At the r2SCAN+rVV10 level, one H2O molecule in a-SiC:H with 42 at.% H (modeled as Si40C44H60) (saddle point at one cell's diffusion bottleneck, centred 1.56 Å from the closest atom of the pristine glass, with a shortest contact of 1.37 Å (H–H)) (remark: the glass is a bond-switching model) shows a harmonic wavenumber ν̃ of the 7th highest guest mode in a rigid glass matrix of 330 1/cm and a harmonic wavenumber ν̃ of the 8th highest guest mode in a rigid glass matrix of 240 1/cm.
According to transition-state theory on ωB97M(2)//PBE0-D3(BJ), the gas-phase reaction BCl2(OEt) → BHCl2 + MeCHO (remark: not checked against measurements) has a log10(k∞/s⁻¹) at 200 °C of -13.5, a log10(k∞/s⁻¹) at 300 °C of -8.8 and a log10(k∞/s⁻¹) at 400 °C of -5.5.
According to LDA, (Mg, Sn)-codoped w-AlN with Mg on 12.5% and Sn on 12.5% of cation sites (0 GPa, Al36Mg6Sn6N48 quasirandom supercell, single configuration) (remark: not checked against measurements) has a unit-cell parameter a of 3.167 Å and a cell length c of 5.055 Å.
According to r2SCAN+rVV10, a short-circuited Mo(110)/Hf0.5Zr0.5O2(001)/Mo(110) capacitor with a polar Pca2_1 film (4 cation planes thick, ordered alloy, bcc Mo strained to fit the film, abrupt single-domain model, polarization counted from cubic fluorite, planes counted from the interface that the polarization points away from) (remark: not checked against measurements) has an out-of-plane component of the cation–anion relative polar displacement for cation layer 2 of 0.27 Å and an out-of-plane component of the cation–anion relative polar displacement for cation layer 3 of 0.28 Å.
According to rev-vdW-DF2, the reaction CHCO* + O* → CCO* + OH* on Cu(111) (remark: not checked against measurements) has a ΔE_rxn (species adsorbed separately) of -0.58 eV.
At the r2SCAN+rVV10 level, a free-standing (001) film of 6 cation layers cut from θ (C2/m) Al2O3 (indexed on a 11.8 × 2.9 × 5.6 Å cell, 2×1 cell, with 3 H2O taken up on each face per 34 Å² cell) (remark: not checked against measurements; some molecules are loosely bound and turn easily; sensitive to the arrangement of H) shows a mean cation–O bond length for 3-coordinate O on the lower-vacuum-level side of 1.79 Å, an average net charge from Bader partitioning for oxygen bonded to 3 cations at the surface with the lower vacuum energy level of -1.66 e, a mean cation–O bond length for 4-coordinate O on the lower-vacuum-level side of 1.93 Å, an average net charge from Bader partitioning for oxygen bonded to 4 cations at the surface with the lower vacuum energy level of -1.68 e, a mean d(cation–OH) for OH bonded to 1 cation on the face with lower E_vac of 1.74 Å and an average Bader charge q(OH) at sites with 1 nearest-neighbour cation on the face of lower vacuum level of -0.81 e.
According to RPBE//rev-vdW-DF2, CH2C(CH)CH2 adsorbed on the Si-terminated (112) surface of tetragonal WSi2 (remark: the same calculation in rev-vdW-DF2 missed its lab check) has a formation energy w.r.t. CH4(g) + H2(g) of 4.66 eV.
At the r2SCAN+rVV10 level, initially bare Si0.5Ge0.5(100), with buckled dimers (p(2×2)), after adsorbing 3.3 HF per nm² (A = 1.23 nm² per surface cell) (remark: one random arrangement of the alloy) shows an average Bader charge on added F atoms coordinated to 1 Si of -0.88 e and an average F–Si bond length of added F bonded to 1 Si of 1.609 Å.
According to RPBE on r2SCAN+rVV10 geometries, a short-circuited Ru(0001)/Hf0.5Zr0.5O2(111)/Ru(0001) capacitor with a polar Pca2_1 film (6 cation planes thick, ordered alloy, at +1% biaxial strain, hcp Ru strained to fit the film, abrupt single-domain model, polarization counted from cubic fluorite) (remark: the same calculation in HSE06 missed its lab check) has an electron Schottky barrier height with polarization pointing away from the interface of 1.63 eV, an electron barrier Φe at the interface with positive bound polarization charge of 1.81 eV, a hole Schottky barrier height with polarization pointing away from the interface of 2.47 eV and a p-type Schottky barrier with polarisation pointing towards the interface of 2.29 eV.
According to rev-vdW-DF2, the reaction CHCOH* → COH* + CH* on Ni(111) (remark: not checked against measurements) has a ΔE_rxn (species adsorbed separately) of -0.01 eV.
At the rev-vdW-DF2 on r2SCAN+rVV10 geometries level, the reaction Si-O + NH3 → Si-NH2 + H-O of one molecule with one Si-O bond in a-SiO2 (1 OH per 6 Si, Si36O75H6 supercell) (single site chosen for a low-energy product: bond length 1.62 Å, Si under attack with 4 O neighbors, departing O with 2 Si neighbors and a bond angle of 152°) (remark: not checked against measurements; the glass is a bond-switching model) shows a pre-reactive complex energy relative to the separated reactants (free molecule and empty glass) of -0.76 eV.
At the r2SCAN on r2SCAN+rVV10 geometries level, a Pca2_1 Hf0.5Zr0.5O2 (011) slab in vacuum (10 cation layers) (c-axis polarization, alternating hafnium and zirconium planes, uncovered surfaces) (remark: not checked against measurements) shows an energy of the uncleaved crystal above the bulk monoclinic phase (space group P21/c) of 54.6 meV per cation.
At the rev-vdW-DF2 level, the band of the rock of NH2 bonded to Hf and Si (mixed with the twist of NH2 bonded to Hf and Si; one mode per cell) at the reacting site before the step N-HfCl3* + NH3 → N-HfCl2(NH2)* + HCl (earlier: HfCl4 binds at N-H and loses Cl as HCl) on β-Si3N4(0001) with 6.0 NH2 and 6.0 NH per nm² (1.5 nm² cell) (remark: not checked against measurements; less sure, as it couples to atoms that were held) shows an infrared intensity per cell for polarization perpendicular to the surface of 1.7 km/mol.
According to ωB97M-V//ωB97X-D3(BJ), the reactant complex of the gas-phase reaction HfCpCl3 + Si(OCH3)(OSiH3)3 → Hf(OSi(OSiH3)3)Cl3 + cyclo[CH(CH3)CHCHCHCH] (singlet; second reactant: a molecular model of a methoxy group; surface modeled: silica) (remark: not checked against measurements) has an enthalpy at 298 K with respect to the infinitely separated reactants of -75.3 kJ/mol.
According to PBE0-D3(BJ)//ωB97X-D3(BJ), the gas-phase dissociative electron attachment e⁻ + LaCl2(NMe2) → LaCl2 + NMe2⁻ (remark: not checked against measurements) has a thermodynamic threshold (T = 0 K) of 3.20 eV.
According to a collision-limit estimate on r2SCAN-D4//PBE0-D3(BJ), the gas-phase reaction Zr(NMe2)3(dmae) → Zr(NMe2)3 + dmae (dmae: 2-dimethylaminoethoxo) (remark: not checked against measurements) has a log10 of an upper bound on the high-pressure rate constant in s⁻¹ at 200 °C of -30.2, a log10 of an upper bound on the high-pressure rate constant in s⁻¹ at 300 °C of -21.3 and a log10 of an upper bound on the high-pressure rate constant in s⁻¹ at 400 °C of -15.0.
According to rev-vdW-DF2, the reaction CH3CH2CH* → CH3CH2C* + H* on Si/Ti-terminated C54-TiSi2(131) (axes a < b < c) (remark: not checked against measurements) has a ΔE_rxn (species adsorbed separately) of 0.26 eV.
According to RPBE//rev-vdW-DF2, Mo(NH)Br* → Mo(HBr)N* on the Mo/N-terminated β-Mo2N(001) surface (remark: this method puts whole depositions too far uphill) has a ΔE_rxn (species adsorbed separately) of 2.29 eV.
At the transition-state theory on optB88-vdW//r2SCAN+rVV10 level, aniline adsorbed on bare TiN(100) (1.16 nm² cell) (remark: not checked against measurements) shows an Arrhenius activation energy for molecular desorption (250 °C) of 1.21 eV, a lg(k_des/s⁻¹), molecular desorption, T = 150 °C of 3.2, a lg(k_des/s⁻¹), molecular desorption, T = 250 °C of 6.0, a lg(k_des/s⁻¹), molecular desorption, T = 350 °C of 7.9 and a lg(k_des/s⁻¹), molecular desorption, T = 450 °C of 9.2.
According to r2SCAN, CrB-type YSi (remark: not checked against measurements) has an Y-s fraction of the projected DOS at the Fermi energy of 2 %, an Y p contribution to the projected density of states at the Fermi level of 3 %, an Y d contribution to the projected density of states at the Fermi level of 77 %, a Si-s fraction of the projected DOS at the Fermi energy of 1 %, a Si p contribution to the projected density of states at the Fermi level of 16 % and a Si d contribution to the projected density of states at the Fermi level of 2 %.
According to r2SCAN+rVV10, the reaction Hf-O + HF → Hf-F + H-O of one molecule with one Hf-O bond in amorphous Hf2Si2O5N2 (at one 2.23 Å bond picked as typical, with the attacked Hf bonded to 3 O and 2 N, and the leaving O to 1 Si and 2 Hf at angles of 117° and 129° to the bond) (remark: this method missed its lab check on reaction energies; a learned potential made the glass; other bonds change too; the search is unsure in glasses with a metal; the molecule falls apart with no barrier) has an E(product) − E(empty glass) − E(free molecule) of -0.03 eV.
At the DD-r2SCAN level, interstitial B in monoclinic HfO2 (P21/c) (net spin 0 μB at charge -1 and 1 μB at charge -2) (remark: a lower electronic state was found; one charge is never the lowest (negative U); the host also self-traps holes; such values missed their lab check) shows an Eem for hole capture at q = -2 (vertical, if radiative) of 3.98 eV.
At the ωB97X-D3(BJ) level, gaseous HfCp(NMe2) (name: (cyclopentadienyl)(dimethylamido)hafnium) shows a zero-point vibrational energy of 4.510 eV.
At the RPBE//r2SCAN+rVV10 level, the HF/wz-ZnO(10-10) adsorption system (4.5 molecules nm⁻², initially bare surface) (A = 1.34 nm² per surface cell) (remark: a rebuilt layer, which a real surface needn't reach) shows a vacuum level shift relative to the unmodified surface, referenced to the electrostatic potential deep in the slab of 0.83 eV.